{"formula": "bare (100) surface of TiN", "case": "band of the antisymmetric Ti-N stretch of N bonded to Mo and five Ti (mixed with the N-Mo stretch of Mo bonded to Cl, N and two O; the higher in wavenumber of 2 such; one mode per cell) at the reacting site after the step MoO2Cl2 → MoO2Cl* + Cl*, cell area 1.2 nm²", "xc": "GGA-PBEsol", "remark": "not checked against measurements; the product may have lower forms", "absolute IR intensity A per cell (E-field perpendicular to the surface) [km/mol]": 0.1}
{"formula": "amorphous HfO2 with 6.7 OH per nm², then modified (added HCl: 3.3 per nm²)", "case": "recoil ejection of HfCl(OH2) from the surface, kick along the outward normal to the group fragment of 1 Hf, 1 Cl, 1 O and 2 H as a whole, which has 5 Hf-O bonds to the surface and whose Hf lies 2.37 Å below the highest atom, 1.19 nm² cell at 0 K", "xc": "RPBE on r²SCAN geometries", "remark": "not checked against measurements; a learned potential made the glass", "frozen-atom removal energy (to take neutral fragment of 1 Hf, 1 Cl, 1 O and 2 H far away with every atom frozen) [eV]": 17.50}
{"formula": "monoclinic ZrO2", "sg": "P21/c", "case": "C on O's site next to Mg on Zr's site, charge -1, spin 1/2, on the O site with 3 Zr at a mean 2.09 Å, about C1 symmetry, nucleus: Zr with 6 O at 2.05 to 2.29 Å and 1 C at 2.61 Å, 2.61 Å from the atom with the most spin", "xc": "HSE", "remark": "this charge is never the stable one; the isotropic part is numerically unsure by about 3 MHz; the isotropic part lacks core polarization", "isotropic hyperfine parameter a for zirconium-91 [MHz]": -66.2}
{"formula": "CHOH adsorbate on Ru(10-15) with a preadsorbed chd density of 1.2 nm⁻²", "case": "1.69 nm² cell, chd: 1,3-cyclohexadiene", "xc": "rev-vdW-DF2", "shortest interfacial C–Ru bond, adsorbate C to surface Ru [Å]": 2.05, "d(C–H) in the adsorbate [Å]": 1.11, "d(C–O) in the adsorbate [Å]": 1.39, "d(O–H) in the adsorbate [Å]": 0.99}
{"formula": "beta-gallium oxide", "case": "zinc-tin pair (Zn_Ga–Sn_Ga), charge 0, on the Ga site with 6 O at 1.94 to 2.07 Å, atom: Zn with 6 O at 1.99 to 2.27 Å, part of the defect", "xc": "r²SCAN ΔSCF", "remark": "such values missed their lab check, which had only other elements", "Zn 2p BE shift referenced to the zinc-on-gallium defect with charge -1 [eV]": 0.46, "initial-state contribution to the Zn 2p core-level shift relative to substitutional Zn on the Ga site in charge state -1 [eV]": 0.47, "final-state contribution to the Zn 2p core-level shift relative to Zn on the Ga site in charge state -1 [eV]": -0.01}
{"formula": "bare Cu2O(111)", "case": "Si atom (in C3H7Cl2Si; bonded to C and 2 Cl, and to O of the surface) of reacted Si(nPr)Cl3 (split into C3H7Cl2Si (on Cu and O) and Cl (on Cu)), coverage 0.81 per nm²", "xc": "HSE06 ΔSCF on r²SCAN+rVV10 geometries", "remark": "not checked against measurements; another termination may be more stable; the surface is metastable, as it has a lower form; includes a rearrangement of the slab; other products may be lower; less sure, as electrons probably drifted into a level that the hole pulls down", "core-level Si 2p3/2 binding-energy shift (relative to Si bonded to C and 3 Cl in gaseous Si(nPr)Cl3) [eV]": -0.97}
{"formula": "wurtzite aluminum nitride", "case": "silicon-germanium pair (Si_Al–Ge_Al), charge 0, atom: Ge with 3 N at 2.00 to 2.02 Å, part of the defect", "xc": "HSE06 ΔSCF on r²SCAN geometries", "remark": "such values missed their lab check", "Ge 2p BE shift referenced to the germanium-on-aluminum defect with charge +1 [eV]": -2.21}
{"formula": "the gas-phase ligand exchange MoBr4 + SiCl4 → MoBr3Cl + SiBrCl3", "xc": "ωB97X-D3(BJ)", "entropy of activation at 298 K and 1 bar relative to the separated reactants on the triplet path [J/(mol K)]": -168.6, "ΔZPVE from separated reactants to the transition state on the triplet PES [kJ/mol]": 2.0}
{"formula": "zincblende zinc sulfide", "sg": "F-43m", "case": "interstitial hydrogen, C2v-symmetric defect, net charge -1", "xc": "HSE06 at r²SCAN's lattice", "H–Zn separation averaged over 2 neighbours of the defect's hydrogen atom (64-site supercell, single-k-point sampling) [Å]": 1.808}
{"formula": "Mg-substituted cubic BN (F-43m) ([Mg] = 5.3×10²¹ cm⁻³, 6.25% of B sites)", "case": "periodically repeated neutral dopants, lattice constants fixed at the undoped r2SCAN values, no SOC", "xc": "TASK on r²SCAN geometries", "remark": "the same calculation in HSE06 missed its lab check", "computed change in the gap between the host-like VBM and CBM on doping [eV]": -0.218}
{"formula": "amorphous In-Ga-Zn oxide (In:Ga:Zn = 1:2:1)", "case": "O atom (bonded to 1 In, 2 Ga and 1 Zn; 3.84 Å from the defect) at an O vacancy (charge +2; the missing O was bonded to 1 In and 2 Zn; nearest metals Zn at 2.0 Å, In at 2.0 Å, Zn at 2.1 Å, Ga at 3.5 Å and In at 3.7 Å)", "xc": "r²SCAN", "remark": "such values missed their lab check; a learned potential made the glass; includes a lasting rearrangement of the glass", "¹⁷O quadrupole coupling C_Q (eQV_zz/h) [MHz]": -2.71, "asymmetry parameter η of the electric field gradient tensor": 0.43}
{"formula": "BN", "sg": "F-43m", "case": "Cu on B's site, charge +1, spin 3/2, about Td symmetry, nucleus: B with 4 N at 1.55 to 1.57 Å, 4.44 Å from the atom with the most spin, mean of 12 alike", "xc": "HSE", "remark": "in a test radical the isotropic part was over 25% off the all-electron value", "¹¹B isotropic HFCC [MHz]": -0.69, "A_dip(¹¹B) (A∥ = A_iso + 2A_dip) [MHz]": 0.28}
{"formula": "H2 adsorbed on Si-terminated IrSi(011) (axes b < a < c) precovered with 12.7 F per nm²", "case": "1.57 nm² cell", "xc": "rev-vdW-DF2", "remark": "the surface itself rearranges; the layer rearranges into a lower form than its reference; an adsorbed state may be short-lived; the layer has a lower arrangement that the search missed; the search may have missed a lower arrangement of the layer; may include a further rebuilding of the surface; the layer is metastable", "length of the H–H bond in the adsorbed state [Å]": 0.75}
{"formula": "amorphous In-Zn oxide (In:Zn = 1:1)", "case": "Zn atom (neighbours O at 1.91, 1.96 and 2.07 Å; H at 1.60 Å; nearest metal Zn at 2.82 Å; 1.6 Å from the defect) at an O vacancy with one H 2.3 Å away (charge -1; as H on metal; the missing O was bonded to 1 In and 3 Zn; the metals nearest to the vacant site are In at 1.5 Å, Zn at 1.7 Å, Zn at 1.9 Å, Zn at 2.4 Å and Zn at 3.4 Å)", "xc": "HSE06 ΔSCF on r²SCAN geometries", "remark": "not checked against measurements; a learned potential made the glass; it may ionize in a larger cell; metals trap two of the electrons, and in HSE06 such forms are almost never as stable as charge +1; without the cell's charged background, about 0.2 eV higher per unit of positive charge", "Zn 2p core-level binding energy shift relative to the Zn average in the defect-free film [eV]": -0.12}
{"formula": "shorted capacitor of polar (Pca21) Hf0.5Zr0.5O2 (001) on Ti-ended TiN(111) and under Pd(111)", "case": "8 cation planes thick, ordered alloy, rock-salt TiN and fcc Pd strained to fit the film, abrupt single-domain model, polarization counted from cubic fluorite, polarized toward the top interface", "xc": "LDA on r²SCAN+rVV10 geometries", "remark": "not checked against measurements; the top electrode is strained by up to 5.4%", "Ez in the film (+z along the out-of-plane polarization) [MV/cm]": 11.7}
{"formula": "amorphous In-Ga-Zn oxide (In:Ga:Zn = 2:1:3)", "case": "O atom (bonded to 1 In, 1 Ga and 2 Zn; 3.62 Å from the defect) at an O vacancy holding one H (charge -1; as H on metal; the missing O was bonded to 1 In and 3 Zn; nearest metals In at 1.6 Å, Zn at 2.0 Å, Zn at 2.0 Å, Zn at 2.2 Å and Zn at 3.1 Å)", "xc": "LAK on r²SCAN geometries", "remark": "such values missed their lab check; a learned potential made the glass; it may ionize in a larger cell; metals trap two of the electrons, and in HSE06 such forms are almost never as stable as charge +1", "¹⁷O quadrupole coupling C_Q (eQV_zz/h) [MHz]": 3.99}
{"formula": "a Si dangling bond (backed by two C and one O) near the interface of SiO2 on 3C-SiC(001)", "case": "0.7 Å into the 3C-SiC from interface 1", "xc": "HSE", "remark": "one site in one model", "spin-only total magnetic moment of the supercell, charge state -1 [μ_B]": 0.00, "nearest-neighbor distance of the Si atom, to O, charge state -1 [Å]": 1.737, "IAO partial charge on Si (charge state -1) [e]": 0.59}
{"formula": "reaction Hf(NH3)Cp2Cl* → HfCp2Cl* + NH3* on Hf/N-terminated HfN(100)", "xc": "rev-vdW-DF2", "remark": "this method puts whole depositions too far uphill", "ΔrE for separately adsorbed species [eV]": -1.48}
{"formula": "β-Si3N4(0001) with 6.0 NH2 and 6.0 NH per nm²", "case": "reaction Ta-N-H* + TiCl4 → Ta-N-TiCl3* + HCl (next cycle's ligand exchange; following N-H* + TaCl5 → N-TaCl4* + HCl and then N-TaCl4* + NH3 → N-TaCl3(NH2)* + HCl and then N-TaCl3(NH2)* + NH3 → N-TaCl2(NH2)2* + HCl and then N-TaCl2(NH2)2* + NH3 → N-TaCl(NH2)3* + HCl and then N-TaCl(NH2)3* + NH3 → N-Ta(NH2)4* + HCl; the grafted Ta is bonded to one NH of the surface), 1.50 nm² cell", "xc": "HSE06-D3(BJ)//r²SCAN+rVV10", "remark": "r2SCAN+rVV10 missed its lab check on barriers; a higher saddle may lie on the way; the saddle covers only a later part of the step", "energy barrier from the path's initial state [eV]": 1.29, "saddle-point energy relative to the reactant asymptote [eV]": -1.01, "maximum rise in energy from any state to a later one on the full reaction and desorption profile [eV]": 1.61}
{"formula": "a 3-atom Pd cluster on bare wurtzite ZnO(10-10)", "case": "lowest form found, unreacted with the surface", "xc": "rev-vdW-DF2", "remark": "the same calculation in r2SCAN+rVV10 missed its lab check", "Eb/n relative to isolated adatoms (positive = attractive) [eV]": 0.57, "E_detach (one atom to an isolated adatom) [eV]": 1.22, "E_f/atom, referenced to the bulk metal [eV]": 1.49, "mean adsorption energy per atom relative to free atoms (positive = exothermic) [eV]": 2.53}
{"formula": "gas-phase dissociative ionization e⁻ + SeH(NEt2) → SeH + NEt2⁺ (rearranged) + 2 e⁻", "xc": "B2GP-PLYP-D3(BJ)//ωB97X-D3(BJ)", "remark": "not checked against measurements", "thermodynamic threshold energy at 0 K [eV]": 7.05}
{"formula": "F-for-O substitution in amorphous Ga-Zn oxide with 2 Ga to every 1 Zn", "xc": "DD-PBE0", "remark": "a learned potential made the glass; not checked against measurements", "standard deviation over sites of the Fermi level, counted upwards from the conduction band minimum, at which the ion takes two electrons and parts into a neutral O vacancy and a distant ion (charge +1) [eV]": 0.22}
{"formula": "anatase TiO2", "sg": "I41/amd", "case": "Bi on Ti's site, net spin 1 μB at charge 0 and 0 μB at charge -1", "xc": "r²SCAN + one-dimensional multiphonon theory with HSE06 coupling", "remark": "one charge is never the lowest (negative U); from an extrapolated curve; other routes probably dominate; depends on where the coupling is taken; such values missed their lab check badly, and real capture can be far faster", "electron capture cross section by direct multiphonon emission at 300 K for the defect in charge state 0 [cm²]": 8.7e-19}
{"formula": "scission of surface-bound WO(C2H4)Cl3 into surface-bound WOCl3 and C2H4 on W(110)", "xc": "harmonic transition-state theory on rev-vdW-DF2", "remark": "this method missed its lab check on barriers; only an estimate, as no saddle converged", "log10 of the rate constant of the forward reaction in s⁻¹ at 200 °C": 3.9, "log10 of the rate constant of the forward reaction in s⁻¹ at 300 °C": 5.6, "log10 of the rate constant of the forward reaction in s⁻¹ at 400 °C": 6.7, "log10(k_rev/s⁻¹) at 300 °C, per site at unit coverages": -1.8}
{"formula": "gaseous Mo(NtBu)F2", "case": "name: (tert-butylimido)difluoromolybdenum", "xc": "binary-encounter-Bethe (BEB) theory on Hartree-Fock orbitals with an ωB97M-V threshold", "remark": "not checked against measurements", "total ionisation cross section σ_ion for 10 eV electrons [Å²]": 0.0895, "total ionisation cross section σ_ion for 12 eV electrons [Å²]": 0.312}
{"formula": "α-cristobalite SiO2(101) with 4.9 single silanols per nm²", "case": "band of the Si-O stretch of OH bonded to Si (mixed with the bend of OH bonded to Si; motion of the slab's own bonds; one mode per cell) at the reacting site before the step O-MoCl3(OH)* + H2O → O-MoCl2(OH)2* + HCl (earlier: MoCl5 binds at O-H and loses Cl as HCl, then H2O replaces the grafted group's Cl with OH, releasing HCl), 1.6 nm² cell", "xc": "GGA-PBEsol", "remark": "such values missed their lab check in r2SCAN+rVV10", "harmonic normal-mode frequency [cm⁻¹]": 910}
{"formula": "Ni(dmap)2 adsorbed on Al-terminated Ni2Al3(10-11)", "case": "dmap: 1-dimethylamino-2-propoxide", "xc": "detailed balance with unit sticking on RPBE//rev-vdW-DF2", "remark": "the same calculation in rev-vdW-DF2 missed its lab check on binding energies", "log10(k_des/s⁻¹) at 200 °C": -17.0, "log10(k_des/s⁻¹) at 300 °C": -10.8, "log10(k_des/s⁻¹) at 400 °C": -6.4}
{"formula": "breakdown of SiHCH₃ already adsorbed on Si/Ti-terminated Ti₅Si₃(0001) into CH₃* and SiH*", "xc": "rev-vdW-DF2", "remark": "not checked against measurements; the program warned about an electronic state", "ΔrE for separately adsorbed species [eV]": -0.51}
{"formula": "reaction Si(CH₃)(CHCH₂)* → SiCHCH₂* + CH₃* on Al/Cu-terminated θ-CuAl₂(101)", "xc": "r²SCAN+rVV10//rev-vdW-DF2", "remark": "the same calculation in rev-vdW-DF2 missed its lab check; the surface itself rearranges", "reaction barrier measured from the adsorbed reactant [eV]": 1.32}
{"formula": "cubic yttrium oxide", "sg": "Ia-3", "case": "hafnium-germanium pair (Hf_Y–Ge_Y), charge -1, spin 1/2, on the Y site with 6 O at a mean 2.28 Å and the Y site with 6 O at a mean 2.28 Å, about C1 symmetry, nucleus: Y with 6 O at 2.27 to 2.33 Å, 3.3 Å from the atom with the most spin", "xc": "HSE", "remark": "the isotropic part lacks core polarization", "A_iso(⁸⁹Y) [MHz]": -0.83, "⁸⁹Y uniaxial hyperfine constant (A∥ − a_iso)/2 [MHz]": -0.80}
{"formula": "hydrogenated amorphous silicon carbide (SiC:H) with 42% H (modelled as Si40C44H60)", "case": "reaction Si-CH3 + CH3OH → Si-OCH3 + CH4 of one molecule with one Si-CH3 bond, at one 1.88 Å bond picked as typical, with the attacked Si bonded to 4 C, and the leaving C to 3 H and 1 Si at angles of 106°, 108° and 120° to the bond", "xc": "PBE0-D3(BJ) on r²SCAN+rVV10 geometries", "remark": "barely checked against measurements; the glass is a bond-switching model; probably about 0.2 eV too low, to judge by coupled cluster on molecules", "relative TS energy ΔETS (w.r.t. the gas-phase reactant and guest-free glass) [eV]": 2.34, "activation energy relative to the molecule's lowest-energy state next to the bond [eV]": 2.03}
{"formula": "(0001) surface of α-Al₂O₃, hydroxylated with 15.3 bridging OH per nm²", "case": "reaction O-H* + O-Al(NMe2)2* → (O)2Al(NMe2)* + HNMe2 (later ligand exchange; following O-H* + Al(NMe2)3 → O-Al(NMe2)2* + HNMe2; the grafted Al is bonded to one O and one OH of the surface), 1.37 nm² supercell", "xc": "rev-vdW-DF2//r²SCAN+rVV10", "remark": "not checked against measurements", "reaction energy to the separated products [eV]": 0.42, "ΔE (reaction, separated products, best site found) [eV]": -0.33, "reaction energy to the adsorbed products, before desorption [eV]": -0.33, "energy of desorption of the volatile reaction product [eV]": 0.75}